Calculated properties

| Crystal | System | Functional | Shortest bond from adsorbate N to surface Nb [Å] |
|---|---|---|---|
| HNMe2 adsorbed on bare Nb(110) | adsorbed as the whole molecule, 0.81 per square nanometre | vdW-DF2 | 2.48 |